DFT results

Within RPBE ΔSCF on r2SCAN+rVV10 geometries, a surface Cu atom (bonded to 8 Cu, and to N of the adsorbate; 0.2 Å above the adsorbate-free surface's top heavy atom; one of 3 alike) beside the adsorbed product of the step N2H4 → NHNH2* + H* (N2H4 dissociates at a bond to H) on bare Cu(100) (coverage 0.99 per nm²) (remark: the product may have lower forms) is found to have a Cu 2p3/2 core-level binding energy (CLBE, Fermi-level reference, aligned to one measured peak) of 932.50 eV and a Cu 2p3/2 relative binding energy (substrate line set to zero) of -0.31 eV.